Computed values

Within HSE06 hybrid DFT, an interstitial Ni atom (Ni_i) in wurtzite CdS is found to have a nearest-neighbor Ni-S distance (charge state +2) of 2.26 angstrom and a nearest-neighbor Ni-S distance (charge state +1) of 2.28 angstrom.